Calculated properties

[r2SCAN+rVV10] Y7MnBr12 (R-3): net spin moment = 0.00 μB per atom
[r2SCAN+U] Rb2Cu(CO3)2 (Fdd2): net spin moment = 0.00 μB per atom
[r2SCAN] Sc5As3 (P63/mcm): net spin moment = 0.00 μB per atom
[r2SCAN+U] Cs3NpF6 (C2/m): net spin moment = 0.40 μB per atom
[r2SCAN] CaSbF6 (R-3): net spin moment = 0.00 μB per atom
[r2SCAN+rVV10] Ba2Sr4Bi3O2 (I4/mmm): net spin moment = 0.00 μB per atom
[r2SCAN] Ac2ReO6 (P21/c): net spin moment = 0.00 μB per atom
[r2SCAN] Sc2ZrPd3 (P4/mmm): net spin moment = 0.00 μB per atom
[r2SCAN+rVV10] GaCr4Te8 (F-43m): net spin moment = 0.86 μB per atom
[r2SCAN+rVV10] La5U2S12 (C2/m): net spin moment = 0.00 μB per atom
[r2SCAN+U] NiVO3 (P-1): net spin moment = 0.00 μB per atom
[r2SCAN+U+rVV10] FeW2Cl10 (C2/c): net spin moment = 0.00 μB per atom
[r2SCAN] Hf2MnCo2 (Immm): net spin moment = 0.00 μB per atom
[r2SCAN] MoNi15Al4 (P4/mmm): net spin moment = 0.11 μB per atom
[r2SCAN] La2Co2Cl (P-6m2): net spin moment = 0.51 μB per atom
[r2SCAN] NbMoCo6 (P-6m2): net spin moment = 0.36 μB per atom
[r2SCAN+U] Sr2MnTiO6 (P4/mmm): net spin moment = 0.00 μB per atom
[r2SCAN] Rb3NaPb2F9 (P-3m1): net spin moment = 0.00 μB per atom
[r2SCAN+rVV10] RaCrS2 (P4/nmm): net spin moment = 0.00 μB per atom
[r2SCAN] Sr2In (Cmcm): net spin moment = 0.07 μB per atom
[r2SCAN+U] LiFe2OF5 (Pc): net spin moment = 0.00 μB per atom
[r2SCAN+U] BiNiUO6 (P-3): net spin moment = 0.00 μB per atom
[r2SCAN+U] Cr3V(PO4)6 (P1): net spin moment = 0.15 μB per atom
[r2SCAN] FeRh18Zn10B8 (P4/mbm): net spin moment = 0.13 μB per atom